Calculated properties

According to PBEsol+D3(BJ), rhombohedral Sb₂STe₂ [R3m] has an average volume per atom of 27 Å³ per atom.
According to HSE06 hybrid DFT, zinc-blende ZnS has a calculated minimum direct band gap of 3.161 eV. Experimentally, it has a band gap of 3.68 eV (zinc blende, direct, bulk).